Simulation summary

[TM] Ba2PdZn4Ge3 (C222), Ga substituting for Zn (site 1 of 3), 1 in 12: D(E) averaged from about 0.4 eV below to about 0.4 eV above EF = 0.280 states/eV per atom
[vdW-DF3-opt2] Sc4GaC2Sb (P-6m2) (remark: doubtful: it includes the strain energy of another functional's geometry): ΔEf = -0.7 eV per atom
[r²SCAN] LaLuCu2O6 (R32, no. 155): theoretical band-gap energy = 0.0 eV
[HSE] Cd2HgS3 (P1, no. 1), Bi at the Cd position (Bi_Cd) (site 2 of 3), site fraction 1/12 (remark: doubtful: it includes the strain energy of another functional's geometry): energy of substitution = 2.6 eV
[mBEEF] FrK2As (Fm-3m, no. 225), (110) surface, slab thickness = 11.7 Å (remark: doubtful: it includes the strain energy of another functional's geometry): surface energy per unit area = 0.2 J/m2
[HSE] BaSrGeAs2 (P21, no. 4): theoretical band-gap energy = 1.0 eV
[r²SCAN] anatase titanium dioxide (I41/amd, no. 141), Ru at the Ti position (Ru_Ti), site fraction 1/10: unit-cell parameter a = 3.803 Å, lattice parameter c = 9.516 Å, mean dopant-site bond length (CN = 6) = 1.972 Å, change in cell volume per atom = 0.597 %
[PET-OMAD-S+D3(BJ) (machine-learned potential)] Si7CGe6 (R3), Ga substituting for Si (site 3 of 3), 1 in 14: energy of substitution = 0.2 eV
[GGA-PBEsol] ordered In0.8Ga0.2As0.8Sb0.2 (I-4m2, no. 119), (100) surface, slab thickness = 8.6 Å: ionization potential = 4.7 eV
[HSE] Pt4Sn (Imma, no. 74), (001) surface, slab thickness = 7.3 Å (remark: doubtful: it includes the strain energy of another functional's geometry): surface energy per unit area = 1.7 J/m2
[r²SCAN] Mo2S2SeTe (Cm), sheet, 2 layers (remark: doubtful): ionization potential = 5.8 eV
[HSE] ordered Rb2S0.5Se0.5 (P4/mmm, no. 123), neutral S vacancy defect (Vac_S), supercell of 48 atoms (remark: doubtful): theoretical largest gap near EF = 2.081 eV
[r²SCAN] FeCr2Se4 (C2/m, no. 12), (110) surface, slab thickness = 6.8 Å: D(E) averaged from about 0.2 eV below to about 0.2 eV above EF = 0.437 states/eV per atom, spin polarisation near the Fermi level = 22.29 %, largest atomic spin magnetic moment = 3.330 μ_B
[MS-B86bl] ordered In0.5Al0.5P0.5As0.5 (P-4m2, no. 115): theoretical largest gap near EF = 1.420 eV, theoretical E_LUMO − E_HOMO = 1.420 eV
[GGA-PBEsol] Ba4Zn4N (I4/mmm, no. 139), Rb at the Ba position (Rb_Ba), site fraction 1/16: D(E) averaged from about 0.4 eV below to about 0.4 eV above EF = 0.699 states/eV per atom
[rVV10] IrRh2Zn (I-4m2, no. 119), (100) surface, slab thickness = 3.8 Å: work function Φ = 5.1 eV